DFT results

Calculations on a Zn atom (with a share of the trapped electrons; neighbours O at 1.92, 2.09 and 2.09 Å; nearest metal Zn at 2.32 Å; 2.51 Å from the defect) at interstitial H (charge -1; as a hydroxyl; nearest metals Zn at 2.4 Å, Zn at 2.4 Å, Zn at 2.5 Å, Zn at 2.5 Å and Ga at 2.6 Å) in amorphous InGaZnO4 of low density (4.75 g/cm³) with HSE06 on r2SCAN geometries (remark: such values missed their lab check; a learned potential made the glass; it may ionize in a larger cell; metals trap two of the electrons, and in HSE06 such forms are almost never as stable as charge +1) yield a quadrupole coupling C_Q of ⁶⁷Zn of -24.1 MHz and a field-gradient asymmetry η of 0.58.